DFT results

1. interstitial oxygen near the interface between amorphous HfO2 and the underlying amorphous InGa3Zn2O8, 5.9 Å into the amorphous InGa3Zn2O8 from interface 1, bonded to 1 Ga + 1 O + 1 Zn at charge 0, bonded to 3 Ga at charge -2: DFT-r2SCAN (remark: one site in one model; the glass itself may hold the carrier; includes a wider rearrangement of the stack; not converged with the cell's size; its depth differs with its charge; the same calculation in HSE06 missed its lab check) E(0/-2) − EV, with EV of amorphous InGa3Zn2O8 0.84 eV
2. interstitial oxygen near the interface between amorphous Al2O3 and the underlying amorphous InGa3Zn2O8, distance to interface 1 = 0.2 Å, in a-InGa3Zn2O8, CN(O) = 1 at q = +2, CN(Ga) = 2 and CN(Zn) = 2 at q = -2: DFT-HSE06 (remark: one site in one model; the glass itself may hold the carrier; the defect moves or rebonds away from this site; its depth differs with its charge; this method missed its lab check) E(0/-2) − EV, with EV of amorphous InGa3Zn2O8 1.87 eV, trap depth below the conduction band of amorphous InGa3Zn2O8, 0/-2 transition 0.99 eV, E(0/-2) − EV, with EV of amorphous Al2O3 1.61 eV, trap depth below the conduction band of amorphous Al2O3, 0/-2 transition 3.83 eV